Simulation summary

| formula | symmetry | functional | result |
|---|---|---|---|
| SnLa₅ | C2/m | r2SCAN meta-GGA | plasma frequency 3.47 eV; Fermi-surface rms average of vF 3.53 ×10⁵ m/s; ρ0 × λ 15.3 ×10⁻¹⁶ Ω m²; ħω_p,min 3.07 eV; maximum plasma energy ħω_p 4.00 eV; resistivity scaling figure of merit ρλ for the best axis 11.9 ×10⁻¹⁶ Ω m² |
| LiRbSiF₆ | P312 | r2SCAN meta-GGA | volume per atom 15 Å3/atom |